LAK on r2SCAN geometries run on melt-quenched amorphous InGaZnO4 (quench rate 3 K/ps), In atom (bonded to 6 O at 2.09 to 2.38 Å), quenched sample no. 4, free of defects (remark: such values missed their lab check, which had only other elements; a learned potential made the glass) finished: C_Q(¹¹⁵In) = -232 MHz